Simulation summary

V2MoCr [Fm-3m], Nb atom occupying a Mo lattice site (Nb_Mo), on 1 of 8 sublattice sites; OFR2 (remark: doubtful: it includes the strain energy of another functional's geometry); substitution energy E_sub: 0.60 eV